Compound; Case; Method; Remark; Energy relative to the polar orthorhombic Pca2_1 film [meV per formula unit]
polar Pca2₁ phase of HfO2 with 3.12 cat.% Mg and compensating vacancies on 1.56% of O sites; film constrained in plane to the (001) net of the polar phase, biaxially strained by -1%, own lowest-energy orientation, alloy modeled by one Hf31MgO63 SQS; r2SCAN+rVV10; not checked against measurements; 0.0
Pbca-HfO2 (antipolar orthorhombic polymorph); 0% biaxial strain relative to the polar phase's (101) plane, lowest-energy orientation for this phase; PBEsol; not checked against measurements; -15.7
polar orthorhombic (Pca21) Hf0.5Zr0.5O2 with Ga on 6.25% of the cation sites and compensating vacancies on 1.56% of the O sites; clamped to the polar phase's (111) plane at +1% biaxial strain, in its own lowest orientation, one quasi-random Hf15Zr15Ga2O63 cell; r2SCAN+rVV10; not checked against measurements; 0.0
polar Pca2₁ phase of Hf0.5Zr0.5O2 with 6.25 cat.% Sc and compensating vacancies on 1.56% of O sites; film constrained in plane to the (111) net of the polar phase, biaxially strained by +3%, own lowest-energy orientation, alloy modeled by one Hf15Zr15Sc2O63 SQS; r2SCAN+rVV10; not checked against measurements; 0.0
antipolar o-ZrO2 (Pbca) with Ti substituted at 6.25% of the cation sites; film constrained in plane to the (111) net of the polar phase, biaxially strained by -3%, own lowest-energy orientation, alloy modeled by one Zr30Ti2O64 SQS; LDA; not checked against measurements; -24.1
polar orthorhombic (Pca21) ZrO2 with Ce on 6.25% of the cation sites; clamped to the polar phase's (111) plane at -3% biaxial strain, in its own lowest orientation, one quasi-random Zr30Ce2O64 cell; r2SCAN; not checked against measurements; -0.8
polar Pca2₁ orthorhombic Hf0.5Zr0.5O2; film constrained in plane to the (001) net of the polar phase, biaxially strained by -1%, own lowest-energy orientation, alloy modeled by one Hf16Zr16O64 SQS; LDA; not checked against measurements; 0.0
Pca2₁ Hf0.5Zr0.5O2 with 6.25% Ce on the cation sites; film constrained in plane to the (001) net of the polar phase, biaxially strained by -1%, own lowest-energy orientation, alloy modeled by one Hf15Zr15Ce2O64 SQS; LDA; not checked against measurements; 0.0
antipolar o-HfO2 (Pbca) with Ce substituted at 6.25% of the cation sites; film constrained in plane to the (111) net of the polar phase, biaxially strained by -1%, own lowest-energy orientation, alloy modeled by one Hf30Ce2O64 SQS; LDA; not checked against measurements; -14.0
polar Pca2₁ phase of Hf0.5Zr0.5O2 with 6.25 cat.% Y and compensating vacancies on 1.56% of O sites; film constrained in plane to the (111) net of the polar phase, biaxially strained by -2%, own lowest-energy orientation, alloy modeled by one Hf15Zr15Y2O63 SQS; r2SCAN; not checked against measurements; -0.6
Al-doped antipolar orthorhombic Pbca Hf0.5Zr0.5O2 with 6.25% Al on the cation sites and 1.56% charge-compensating O vacancies on the O sites; film constrained in plane to the (001) net of the polar phase, biaxially strained by -1%, own lowest-energy orientation, alloy modeled by one Hf15Zr15Al2O63 SQS; r2SCAN; not checked against measurements; -3.1
Sr-doped antipolar orthorhombic Pbca HfO2 with 3.12% Sr on the cation sites and 1.56% charge-compensating O vacancies on the O sites; film constrained in plane to the (001) net of the polar phase, biaxially strained by 0%, own lowest-energy orientation, alloy modeled by one Hf31SrO63 SQS; PBEsol; not checked against measurements; -15.1
t-ZrO2:Y (P42/nmc) with 6.25% Y on the cation sublattice and 1.56% charge-compensating V_O on the O sublattice; film constrained in plane to the (111) net of the polar phase, biaxially strained by 0%, own lowest-energy orientation, alloy modeled by one Zr30Y2O63 SQS; LDA; the same calculation in r2SCAN+rVV10 missed its lab check; -18.5
(Y, Nb) co-doped monoclinic ZrO2 (P21/c) with 6.25% Y and 6.25% Nb on the cation sites; film constrained in plane to the (001) net of the polar phase, biaxially strained by -2%, own lowest-energy orientation, alloy modeled by one Zr28Y2Nb2O64 SQS; r2SCAN; not checked against measurements; -34.8
Ca-doped monoclinic ZrO2 (P21/c) with Ca on 3.12% of cation sites and charge-compensating vacancies on 1.56% of O sites; film constrained in plane to the (001) net of the polar phase, biaxially strained by -2%, own lowest-energy orientation, alloy modeled by one Zr31CaO63 SQS; HSE06 on r2SCAN+rVV10 geometries; not checked against measurements; -40.8
Mg-doped monoclinic ZrO2 (P21/c) with Mg on 3.12% of cation sites and charge-compensating vacancies on 1.56% of O sites; film constrained in plane to the (001) net of the polar phase, biaxially strained by 0%, own lowest-energy orientation, alloy modeled by one Zr31MgO63 SQS; r2SCAN; not checked against measurements; -41.3
monoclinic (P21/c) HfO2 with Ca on 3.12% of the cation sites and compensating vacancies on 1.56% of the O sites; clamped to the polar phase's (001) plane at 0% biaxial strain, in its own lowest orientation, one quasi-random Hf31CaO63 cell; r2SCAN; not checked against measurements; -46.5
Pbca-ZrO2 (antipolar orthorhombic polymorph); 0% biaxial strain relative to the polar phase's (001) plane, lowest-energy orientation for this phase; HSE06 on r2SCAN+rVV10 geometries; not checked against measurements; -6.4
Ca-doped antipolar orthorhombic Pbca Hf0.5Zr0.5O2 with 3.12% Ca on the cation sites and 1.56% charge-compensating O vacancies on the O sites; film constrained in plane to the (111) net of the polar phase, biaxially strained by +1%, own lowest-energy orientation, alloy modeled by one Zr16Hf15CaO63 SQS; LDA; not checked against measurements; -8.5
polar Pca2₁ phase of ZrO2 with 6.25 cat.% Sc and compensating vacancies on 1.56% of O sites; film constrained in plane to the (001) net of the polar phase, biaxially strained by -3%, own lowest-energy orientation, alloy modeled by one Zr30Sc2O63 SQS; LDA; not checked against measurements; -61.8
polar Pca2₁ phase of HfO2 with 3.12 cat.% Ba and compensating vacancies on 1.56% of O sites; film constrained in plane to the (001) net of the polar phase, biaxially strained by -3%, own lowest-energy orientation, alloy modeled by one Hf31BaO63 SQS; r2SCAN; not checked against measurements; -60.6
Mg-doped antipolar orthorhombic Pbca Hf0.5Zr0.5O2 with 3.12% Mg on the cation sites and 1.56% charge-compensating O vacancies on the O sites; film constrained in plane to the (111) net of the polar phase, biaxially strained by 0%, own lowest-energy orientation, alloy modeled by one Zr16Hf15MgO63 SQS; HSE06 on r2SCAN+rVV10 geometries; not checked against measurements; -6.6
t-ZrO2:Gd (P42/nmc) with 6.25% Gd on the cation sublattice and 1.56% charge-compensating V_O on the O sublattice; film constrained in plane to the (111) net of the polar phase, biaxially strained by -1%, own lowest-energy orientation, alloy modeled by one Zr30Gd2O63 SQS; HSE06 on r2SCAN+rVV10 geometries; the same calculation in r2SCAN+rVV10 missed its lab check; 4.3
Pca2₁ ZrO2 with 6.25% Ge on the cation sites; film constrained in plane to the (001) net of the polar phase, biaxially strained by -2%, own lowest-energy orientation, alloy modeled by one Zr30Ge2O64 SQS; PBEsol; not checked against measurements; -10.3